With BLYP, we obtain for S substituting for P in InGaPSb (P3m1) (1 in 9) (remark: doubtful: it includes the strain energy of another functional's geometry) an energy of substitution of -0.4 eV.
With HSE, we obtain for In-site Pd in damiaoite (PtIn$_{2}$) (1 in 16) (remark: doubtful: it includes the strain energy of another functional's geometry) an energy of substitution of 0.5 eV.
With GGA-PBEsol, we obtain for Fe substituting for Co (site 1 of 8) in NbVCo2Ge2 (Pm) (1 in 16) (remark: doubtful) an energy of substitution of 0.9 eV.
With GGA-PBEsol, we obtain for Al-site In (next to 12 Ti) in Ti$_{8}$Al$_{3}$ (C2/m, no. 12) (1 in 9) an energy of substitution of 0.3 eV.
With r2SCAN+D3(BJ), we obtain for Al-site Hg (next to 1 Cl) in Al₂Te₂ClI (Cm, no. 8) (1 in 12) an energy of substitution of 2.8 eV.
With AM05, we obtain for Ga-site Zn in Sr$_{3}$Ga$_{2}$As$_{4}$ (C2/m, no. 12) (1 in 6) (remark: doubtful: it includes the strain energy of another functional's geometry) an energy of substitution of 0.2 eV.
Calculations on In-site Pb in ordered In$_{0.25}$Ga$_{0.75}$As (P3m1, no. 156) (1 in 4) with GGA-PBEsol yield an energy of substitution of 1.2 eV.
With PET-OMat-S (machine-learned potential), we obtain for S-site As (site 3 of 6) in Ge$_{3}$Bi$_{2}$S$_{6}$ (Cm, no. 8) (1 in 18) (remark: doubtful: it includes the strain energy of another functional's geometry) an energy of substitution of 0.3 eV.
Calculations on Se-site C (site 1 of 3) in hafnium triselenide (P2$_{1}$/m, no. 11) (1 in 24) with HSE06+D3(BJ) yield an energy of substitution of 4.3 eV.
With r²SCAN, we obtain for Al-site Ga (site 1 of 5) in Sr$_{2}$AuAl$_{7}$ (P4mm, no. 99) (1 in 28) an energy of substitution of -0.3 eV.
With PET-OMat-S (machine-learned potential), we obtain for Si-site Ga (site 1 of 2) in CaLaAgSi$_{3}$ (Fmmm, no. 69) (1 in 12) an energy of substitution of 0.0 eV.
With GGA-PBEsol, we obtain for Zn-site Pb in sphalerite (zinc sulfide) (1 in 16) an energy of substitution of 1.9 eV.
With GGA-PBEsol, we obtain for I-site S (5-fold site) in Ba$_{4}$PoI$_{4}$ (C2/m, no. 12) (1 in 12) an energy of substitution of -0.9 eV.
With HSE, we obtain for Si substituting for As (next to 2 Ga and 2 In) in In3GaAs3Sb (Pmm2) (1 in 12) (remark: doubtful) an energy of substitution of 1.7 eV.
Calculations on Fe-site Al in CoFe (P-6m2, no. 187) (1 in 18) with r²SCAN yield an energy of substitution of -0.7 eV.
Calculations on Te-site Sb (site 2 of 4) in ordered Cd$_{0.625}$Hg$_{0.375}$Se$_{0.25}$Te$_{0.75}$ (Pmm2, no. 25) (1 in 12) with DFT-LDA (remark: doubtful: it includes the strain energy of another functional's geometry) yield an energy of substitution of 1.2 eV.